| Compound | Symmetry | Case | Functional | Remark | Result |
|---|---|---|---|---|---|
| cubic iridium (Ir) | Fm-3m, No. 225 | (100) cleavage with H occupying interstitial sites on the fracture plane, 13.54 H atoms/nm² (1 per primitive in-plane cell), charge-neutral supercell, cleaved between atomic layers 1.92 Å apart | RPBE on rescaled r2SCAN geometries | - | change in relaxed work of separation per H atom (bulk-to-surface segregation energy, negative if embrittling) -1.73 eV; relative change in relaxed W_sep vs. the pure crystal -68.8 % |
| hafnium zirconate (HfZrO4) | Pc, No. 7 | Al–Ta defect pair (AlHf–TaHf), ordered phase of the alloy, minimum-energy defect configuration at each q | r2SCAN | not checked against measurements | trap level Et − Ev (0/-1) 4.22 eV; pressure coefficient of the (0/-1) charge transition level with respect to the valence band edge 15 meV/GPa; shift per unit pressure of the (0/-1) trap depth measured from the conduction band edge, EC − ET -2 meV/GPa |
| bare (110)-oriented Mo | - | band of the symmetric Mo-C stretch of CH bonded to two C and two Mo (mixed with the Mo-C stretch of CH bonded to two C and Mo; skeletal bend at CH bonded to two C and two Mo; one mode per cell) at the reacting site after the step RuCp2 → Ru(C5H5)* + C5H5*, A_cell = 1.1 nm² | r2SCAN+rVV10 | not checked against measurements; the product may have lower forms | IR intensity per cell with the field normal to the surface 0.1 km/mol |
| In dangling bond with two As and one O back bonds near the interface between Al2O3 and In-terminated InAs(001) | - | 0.7 Å into the InAs from interface 2, the lower cation-terminated (001) face of InAs against Al2O3, total charge +1, reaction: In-H + H on an anion → bare In + H2 | r2SCAN | one path at one site in one model; only H's modes are counted, with one too many at the saddle; not checked against measurements | ZPE(TS) − ZPE(initial state), H isotope -0.069 eV; ΔE_ZPE‡ (forward, D) -0.049 eV; ZPE(transition state) − ZPE(final state) for hydrogen -0.010 eV; ZPE(transition state) − ZPE(final state) for deuterium -0.007 eV; ZPE correction to the reaction energy (H) -0.059 eV; zero-point energy contribution to ΔE of reaction, with deuterium -0.042 eV |
| the reactant complex of the gas-phase protolysis MoO(CH3O)Cl3 + CH3OH → MoO(CH3O)2Cl2 + HCl | - | singlet | ωB97X-D3(BJ) | - | interatomic distance R(Mo-Cl) for the bond cleaved during the reaction 2.35 Å; Mayer bond order of the Mo–Cl bond broken in the reaction 0.95; interatomic distance R(H-O) for the bond cleaved during the reaction 0.97 Å; Mayer bond order of the H–O bond broken in the reaction 0.93; Mo–O distance (bond formed in the reaction) 2.46 Å; molybdenum-oxygen bond order from Mayer analysis for the bond that the reaction forms 0.23 |
| α-cristobalite SiO2(101) with 4.9 NH2 per nm² | - | etch step (*O)2Si(OH)2 + H2O(g) → (*O)Si(OH)3 + *OH (H2O breaking the Si-O back bond; once the site has reacted with 1 H2O), 1.63 nm² slab model | transition-state theory on HSE06-D3(BJ)//r2SCAN+rVV10 | r2SCAN+rVV10 missed its lab check on barriers; the surface is metastable, as it has a lower form | log10 of the reaction rate per free site in s⁻¹ from the gas phase at 1 Torr and 25 °C -16.7; log10 of the reaction rate per free site in s⁻¹ from the gas phase at 1 Torr and 250 °C -8.9; log10 of the reaction rate per free site in s⁻¹ from the gas phase at 1 Torr and 600 °C -4.7; log10 k (k in s⁻¹, reaction from the adsorbed state, 25 °C) -13.2; log10 k (k in s⁻¹, reaction from the adsorbed state, 250 °C) -2.4; log10 k (k in s⁻¹, reaction from the adsorbed state, 600 °C) 3.4 |
| clean GaP(001) (2×4) surface reconstructed with mixed dimers | - | reaction Si2H6(g) → SiH3* + SiH3* (dissociative adsorption; SiH3 goes to the Ga atom and SiH3 to the P atom) at the two atoms of one dimer (bare Ga and bare P), lateral cell size 2.36 nm² | transition-state theory on rev-vdW-DF2//r2SCAN+rVV10 | r2SCAN+rVV10 missed its lab check on barriers; the path's product lies well above the lowest | log10 of the reaction rate per free site (s⁻¹) from the gas phase at 1 Torr and 400 °C -2.7; log10 of the reaction rate per free site (s⁻¹) from the gas phase at 1 Torr and 550 °C -1.8; log10 of the reaction rate per free site (s⁻¹) from the gas phase at 1 Torr and 700 °C -1.1; base-10 logarithm of the forward reaction rate constant (s⁻¹) from the adsorbed complex at 400 °C 4.9; base-10 logarithm of the forward reaction rate constant (s⁻¹) from the adsorbed complex at 550 °C 6.2; base-10 logarithm of the forward reaction rate constant (s⁻¹) from the adsorbed complex at 700 °C 7.0 |
| a-SiOₓ (x = 1.75, Si40O70 model) | - | reaction Si-Si + NH3 → Si-NH2 + H-Si of one molecule with one Si-Si bond, one typical bond, r = 2.31 Å, attacked Si with CN_O = 3 and CN_Si = 1, leaving Si with CN_O = 3 and CN_Si = 1, leaving-atom angles to the bond 104°/112°/113° | PBE0-D3(BJ) on r2SCAN+rVV10 geometries | barely checked against measurements; the glass is a bond-switching model; other bonds change too; probably about 0.2 eV too low, to judge by coupled cluster on molecules | relative TS energy ΔETS (w.r.t. the gas-phase reactant and guest-free glass) 3.44 eV |
| amorphous Ga-Zn oxide (Ga:Zn = 2:1) | - | Ga atom (with a share of the trapped electrons; neighbours O at 1.86, 1.94 and 1.95 Å; nearest metal Ga at 2.53 Å; 1.42 Å from the defect) at an O vacancy with one H 2.6 Å away (charge -1; as H on metal; the missing O was bonded to 3 Ga; the metals nearest to the vacant site are Ga at 1.4 Å, Ga at 1.6 Å, Ga at 2.2 Å, Ga at 3.4 Å and Zn at 3.4 Å) | HSE06 on r2SCAN geometries | such values missed their lab check; a learned potential made the glass; metals trap two of the electrons | C_Q(⁷¹Ga) -25.0 MHz; EFG tensor asymmetry 0.59 |
| rutile germanium oxide | - | substitutional Ta impurity at the Ge site (TaGe), most stable geometry for each charge state | r2SCAN | the supercell may bias an open shell's anisotropy; not checked against measurements | slope of the defect formation energy versus biaxial strain in the (001) plane (tensile positive) for charge state 0 -83 meV/%; ∂E_form/∂ε for [100] uniaxial loading with free lateral relaxation, tensile strain positive, charge 0 -22 meV/% |
| an extra Bi atom in amorphous Ru50Ti50 | - | relaxed from the largest voids, mean over sites | PBEsol on r2SCAN geometries | not checked against measurements; a learned potential made the glass | solution energy relative to bulk Bi 1.12 eV |
| a single Bi adatom at an A step (with a square microfacet) of Al(111) | - | - | RPBE | the same calculation in r2SCAN+rVV10 missed its lab check on barriers | hopping activation energy on the upper side of the step, on the terrace 0.173 eV; ledge diffusion barrier, hopping at the foot of the step 0.325 eV; energy barrier for an adatom at the upper step edge to hop down to the lower terrace 0.385 eV; saddle-point energy for hopping down the step relative to the terrace-diffusion saddle point 0.175 eV; Eex for descent of the step (from the upper edge) 0.445 eV; Ehrlich–Schwoebel barrier for exchange (step-descent saddle energy minus terrace saddle energy) 0.236 eV |
| sulfur-doped InSb (F-43m) with a dopant concentration of 4.5×10²⁰ atoms/cm³ (3.12% of the antimony replaced) | - | periodic doping, neutral charge state, lattice vectors held at pristine r2SCAN+rVV10 values, SOC off | LAK on r2SCAN geometries | not checked against measurements | doping-induced valence band edge shift (aligned at the host cores) -0.069 eV; spectral weight retained by the valence band edge 95 %; fraction of the valence band edge state on sulfur 0.8 %; conduction-band shift ΔEc relative to the undoped crystal, aligned at the host cores -0.231 eV; conduction-band-edge spectral weight after doping 83 %; S contribution to the conduction band minimum 2.3 % |
| cubic elemental silicon (Si) | Fd-3m, No. 227 | Mo substituting for Si at the 30° Shockley partial, Burgers vector 1/6⟨112⟩, line along ⟨110⟩, glide plane (111), core structure: glide set, with its core atoms paired along the line, one defect per 15.4 Å of line | HSE06 on r2SCAN geometries | the same calculation in r2SCAN missed its lab check | binding energy to the dislocation (positive = attractive) at a Fermi level 0.16 eV above the VBM 0.75 eV; binding energy to the dislocation (positive = attractive) at a Fermi level 1.11 eV above the VBM 0.83 eV |
| (2×2)-O/Ru(0001) (0.25 ML, hcp hollow) | - | C atom (bonded to H and 2 C, and to Ru of the surface; C-C 1.45 to 1.53 Å, C-surface Ru 2.18 Å; one of 2 alike) of intact adsorbed CpH, adsorption density 0.99 nm⁻² | RPBE ΔSCF on r2SCAN+rVV10 geometries | its lab check passed, but had no case like this; a bond of the surface opens | C 1s BE (vs. EF, one-point calibration to experiment) 283.56 eV |
| the gas-phase ligand exchange Ir(EtCp)(CO)2 + AlH3 → IrH(CO)2 + AlH2(EtCp) | - | - | ωB97M-V//ωB97X-D3(BJ) | - | Eckart transmission coefficient for the highest-energy transition state at 100 °C 1; Eckart transmission coefficient for the highest-energy transition state at 200 °C 1; Eckart transmission coefficient for the highest-energy transition state at 300 °C 1; Eckart transmission coefficient for the highest-energy transition state at 400 °C 1 |
| α-aluminium oxide | R-3c, No. 167 | Ca–Ge defect pair (CaAl–GeAl), charge +2, spin 1, about C1 symmetry, nucleus: O with 4 Al at 1.87 to 2.19 Å and 1 O at 2.14 Å, with the most spin | HSE06 | - | integrated p spin density inside the atomic PAW sphere 0.450 electrons |
| process that consumes Mo(C6H6)2(g) and 2 SiH4(g) to deposit MoSi2(s) and evolve C6H6(g), 3 C2H2(g) and 4 H2(g) | - | - | RPBE//rev-vdW-DF2 | this method missed its lab check, putting depositions too far uphill | reaction energy without zero-point or thermal corrections 3.38 eV; Gibbs free energy change at 200 °C for gaseous reactants and products each at 1 bar -0.39 eV; Gibbs free energy change at 300 °C for gaseous reactants and products each at 1 bar -1.10 eV; Gibbs free energy change at 400 °C for gaseous reactants and products each at 1 bar -1.82 eV |
| adsorbate-free Co (0001) facet | - | Ga atom (bonded to 3 C, and to 3 Co of the surface) of intact adsorbed GaMe3, adsorption density 1.19 nm⁻² | r2SCAN ΔSCF on r2SCAN+rVV10 geometries | not checked against measurements; at best metastable, as a reacted form is lower | work-function-corrected Ga 2p3/2 core-level shift relative to Ga bonded to 3 C in gaseous GaMe3 (adsorbate-free surface Φ added) -2.44 eV; initial-state part of the Ga 2p3/2 shift (relative to Ga bonded to 3 C in gaseous GaMe3, after adding the adsorbate-free surface's work function) 0.55 eV; final-state (screening) part of the Ga 2p3/2 shift (relative to Ga bonded to 3 C in gaseous GaMe3, after adding the adsorbate-free surface's work function) -2.99 eV |
| monoclinic P21/c ZrO2 with uncompensated V_O on 3.12% of the O sites | - | epitaxially constrained to the polar phase's -2% biaxially strained (001) plane, in its own most stable orientation, Zr32O62 cell | PBEsol | not checked against measurements | total energy difference with respect to the Pca2_1 ferroelectric film -34.9 meV per formula unit |
| orthorhombic rhodium monosilicide (RhSi) | Pnma, No. 62 | substitutional Au impurity at the Rh site (AuRh) | RPBE on r2SCAN geometries | not checked against measurements | defect formation energy of dissolved Au, chemical potentials fixed by bulk Au and bulk Rh 1.69 eV |
| transition state 2 along the aqueous H3PO4 pathway cleaving Sc-O in Sc(OH)2(H2O)-OSi(OH)3, a cluster representing a silicate of Sc | - | 3 further explicit waters, etchant at 1 mol/L, a path on which the metal first binds the new group; at this point: H transfer | ωB97M-V/SMD//B3LYP-D4 | - | WBI(Sc–O_leaving) 0.34; IAO charge on the central Sc atom 1.34 e; q_IAO(leaving O) -0.96 e |
| C | Fd-3m | Sb migration by the vacancy mechanism, path: the lowest for long-range travel, on C's site, paired with a vacancy of C, charge -1 | HSE06 | depends on the cell's size; the same calculation in r2SCAN missed its lab check | migration volume (positive if pressure raises the barrier) 5.7 Å^3; lowest slope of migration energy vs. tensile biaxial strain in the (001) plane among hop orientations -503 meV/%; highest slope of migration energy vs. tensile biaxial strain in the (001) plane among hop orientations 120 meV/%; min. dE_m/dε over orientations (uniaxial stress ∥ [110], tensile ε > 0) -249 meV/%; largest (most positive) strain coefficient of the migration energy among orientations, under uniaxial tension along [110] 356 meV/% |
| OsAl | Pm-3m | dissolved Fe, rich limits set by the pure elements or spontaneous vacancies, ignoring other compounds | r2SCAN | this method missed its lab check | equilibrium Ea for Al-vacancy-assisted diffusion from the ground-state site, Os-rich 7.01 eV; activation energy for Al-vacancy-mediated diffusion at equilibrium under Al-rich conditions, referenced to the most stable site 9.35 eV |
| gaseous Sc(tBu)Cl2 | - | name: (tert-butyl)dichloroscandium | ωB97X-D3(BJ) | - | Hirshfeld partial charge on scandium 0.58 e; Hirshfeld charge on the tert-butyl group -0.02 e; Hirshfeld charge on each Cl atom -0.28 e |
| a free-standing (100) film of 6 cation layers cut from body-centred tetragonal (P42/mnm) AlN | - | indexed on a 5.3 × 5.3 × 3.1 Å cell, 2×1 cell, with 2 H2O taken up on each face per 33 Å² cell | one-shot HSE06 on r2SCAN+rVV10 orbitals and geometries | not checked against measurements; sensitive to the arrangement of H | shift in bulk-based ionization potential from the bare-slab value (averaged over both surfaces) 0.37 eV |
| amorphous indium gallium oxide with an atomic In:Ga ratio of 1:1 | - | O atom (bonded to 3 In and 1 Ga; 2.46 Å from the defect) at an O vacancy holding one H (charge -1; as H on metal; the missing O was bonded to 1 In and 2 Ga; nearest metals Ga at 1.6 Å, Ga at 1.6 Å, In at 2.3 Å, In at 3.4 Å and Ga at 3.6 Å) | LAK on r2SCAN geometries | such values missed their lab check; a learned potential made the glass; metals trap two of the electrons, and in HSE06 such forms are almost never as stable as charge +1 | ¹⁷O quadrupole coupling C_Q (eQV_zz/h) -2.86 MHz |
| TaN(001)–amorphous Al2O3–TaN(001) junction | - | Al atom (bonded to 5 O at 1.84 to 2.15 Å and 1 N at 2.00 Å; 1.9 Å into the amorphous Al2O3 from the electrode's outer plane) in a stack | PBEsol ΔSCF on r2SCAN geometries | atoms' shifts narrowly missed their lab check; one small model of the interface; the stack has a lower, rebuilt form; the shift's zero is unsure by a few tenths of an eV; the frozen core made Al's shifts 12% off in test molecules | Al 2p XPS chemical shift referenced to the average binding energy of amorphous Al2O3 sites 3 to 5.5 Å from the metal -0.80 eV; initial-state Al 2p binding-energy shift, referenced to the average in the a-Al2O3 at 3–5.5 Å from the metal -0.50 eV; screening contribution to the Al 2p binding energy shift relative to the average at 3–5.5 Å from the metal in amorphous Al2O3 -0.30 eV |
| wurtzite zinc monoxide | - | substitutional As impurity at the O site (AsO), μ_tot(q = +2) = 1 μB, μ_tot(q = +1) = 2 μB, q = +2 in a metastable atomic configuration | DD-r2SCAN | one charge is never the lowest (negative U); a lower electronic state was found | mass-weighted lattice relaxation ΔQ between the +2 and +1 charge states 2.89 amu^½ Å; largest single-atom relaxation between charge states +2 and +1 0.18 Å |
| amorphous oxide with a metal composition of In:Ga:Zn = 2:3:1 | - | Ga atom (neighbours O at 1.80, 1.84, 1.87 and 1.90 Å; nearest metal In at 3.04 Å; 4.0 Å from the defect) at an O vacancy with one H 2.3 Å away (charge 0; as H on metal; the missing O was bonded to 2 In and 1 Ga; the metals nearest to the vacant site are Ga at 1.6 Å, In at 1.9 Å, In at 3.3 Å, In at 3.4 Å and Ga at 3.6 Å) | LAK on r2SCAN geometries | a learned potential made the glass; this form is never the stable one in HSE06 | s-orbital spin population in the atom's PAW sphere 0.002 electrons; p component of the local spin magnetization in the PAW sphere 0.002 electrons; d spin density integrated over the atom's PAW sphere 0.001 electrons |
| fcc Cu symmetric tilt Σ5 (310)/[001] GB with Ar solute | - | 1 solute atom per 0.81 nm² | r2SCAN | only its sign was checked against measurements | free-surface minus interface segregation energy per solute atom (Rice-Wang, negative = embrittling), with the most stable site on either fracture surface -4.35 eV; solute-induced change in work of separation, with the solute at its most stable site on either fracture surface -0.86 J/m^2 |
| amorphous In-Ga-Zn oxide (In:Ga:Zn = 2:1:3) | - | O atom (bonded to 3 In and 1 Zn; 2.96 Å from the defect) at an O vacancy (charge 0; the missing O was bonded to 1 Ga and 2 Zn; nearest metals Ga at 1.4 Å, Zn at 1.5 Å, Zn at 2.1 Å, Zn at 3.1 Å and In at 3.5 Å) | r2SCAN | not checked against measurements; a learned potential made the glass; with the core hole its sign may differ | O 1s binding energy shift in the initial-state approximation, relative to the O mean in the pristine film -0.16 eV; initial-state O 1s core-level binding energy shift relative to the same atom in the defect-free structure 0.05 eV |